Calculated properties

[DFT (r2SCAN)] ThFe2C2 (#139): ΔEf = -0.05 eV atom⁻¹
[r²SCAN+rVV10] KI3Br3 (#1): ρ = 4.12 g/cc, ΔE vs. competing phases = 37 meV atom⁻¹, atomisation energy per atom = 1.98 eV atom⁻¹
[r²SCAN+rVV10] RbAuTe (#187): ΔEf = -0.73 eV atom⁻¹
[hybrid DFT (HSE06)] ThSeS (#11): calculated lowest direct bandgap = 3.48 eV
[r²SCAN+rVV10] RbMnS2 (#15): electron density-of-states effective mass = 2.85 m0, minimum directional electron effective mass = 0.96 m0, maximum directional electron effective mass = 7.67 m0, CB to CB+1 separation ΔE at the CBM k-point = 1.95 eV, valence-band DOS effective mass = 9.86 m0, hole effective mass in the lightest direction = 1.14 m0
[DFT (r2SCAN)] Sc3Ga5O12 (#230): ΔEf = -2.70 eV atom⁻¹
[linear response in r²SCAN] HfPdAs (#189): electron-phonon coupling parameter λel-ph = 0.83
[DFT (PBE)] Zr2CuAl (#225): net magnetization = 0.00 μB/atom
[r²SCAN+D4] ZrCl4 (#13): min. optical phonon freq. = 42 cm⁻¹, highest Γ-point phonon frequency including LO–TO splitting = 433 cm⁻¹, total width of the hyperbolic bands = 159 cm⁻¹, lowest IR-active phonon frequency = 51 cm⁻¹
[G0W0@r²SCAN] HfZrO2Se2 (#146), gap: G0W0, wavelength: 589, thickness: 500: calculated Eg (G0W0, target gap for shifting the spectrum) = 3.39 eV
[DFT (r2SCAN)] Ce4MgCo6Ge6 (#229) (remark: the magnetic order is undecided): net magnetization = 0.12 μB/atom
[DFT (PBEsol)] BaCu2In (R-3m): ρ = 6.50 g/cc, DOS at the Fermi level = 0.57 per eV per atom
[r²SCAN+rVV10 with independent particles and HSE06's gap, at long wavelengths] ZnIn2Te4 (#82): long-wavelength birefringence in the independent-particle approximation = 0.056, independent-particle refractive index in the long-wavelength limit = 2.94
[r²SCAN+rVV10] NbMoSi4 (#123): flat-surface solar absorptance = 52 %, negative of the ratio of the real to the imaginary part of the permittivity at 1550 nm = 0.15, reflectivity R(λ = 1550 nm) = 61 %, absolute reflectance anisotropy between polarizations at 1550 nm = 1 points
[derived from a calculation of effective masses (r²SCAN on HSE06+D3's structure, without spin-orbit coupling)] TaSe2Br2 (#12): limited DOS mass of electrons calculated with r2SCAN = 2.27 m0
[DFT (PBEsol)] ZrNi2Al5 (I4/mmm): square-wire resistivity ρ (w = 8 nm, T = 300 K) = 26.3 micro-ohm cm
[r²SCAN+D4] GaAlN2H4 (P3m1): net magnetization = 0.00 μB/atom
[DFT (r2SCAN)] HoPdPb (P-62m): ρ = 11.85 g/cc, ΔE vs. competing phases = -39 meV atom⁻¹, DOS at the Fermi level = 0.36 per eV per atom
[an independent-particle absorption spectrum (r²SCAN, shifted to HSE06's gap)] BaSn2Te2S (#44), gap: HSE06, wavelength: 589, thickness: 500: calculated absorption onset offset E_onset − Eg = 0.04 eV, n at 589 nm = 4.06, birefringence at 589 nm = 0.293
[DFT (r2SCAN)] NaCa2N (#166): volume per atom = 27.0 Å^3/atom
[DFT (r2SCAN)] Li2PdH3 (Immm): ρ = 3.74 g/cc, atomisation energy per atom = 2.78 eV atom⁻¹, DOS at the Fermi level = 0.12 per eV per atom
[DFT (r2SCAN)] RbKTa2O6 (#160): net magnetization = 0.00 μB/atom
[DFT (r2SCAN)] MgPd6BBi (#131): ΔE vs. competing phases = 26 meV atom⁻¹
[time-dependent r²SCAN] CeCr2B6 (Immm): main EELS peak energy (TDDFT) = 27.1 eV